{"formula": "α-cristobalite SiO2(101) with 4.9 single silanols per nm²", "case": "band of the O-H stretch of OH bonded to Hf (the 2nd highest in wavenumber of 3 such; one mode per cell) at the reacting site after the step O-HfCl(OH)2* + H2O → O-Hf(OH)3* + HCl (earlier: HfCl4 binds at O-H and loses Cl as HCl, then H2O replaces the grafted group's Cl with OH, releasing HCl (twice)), 1.6 nm² cell", "xc": "r2SCAN+rVV10", "remark": "the product may have lower forms", "average length of the bonds undergoing the stretching vibration [Å]": 0.959, "Cartesian IFC between the bonded atoms in the bond direction [eV/Å²]": 51.2}